According to r²SCAN, Cl2O8Se3Sr3 (#62) has a hole eff. mass (b direction) of 2.3 m0.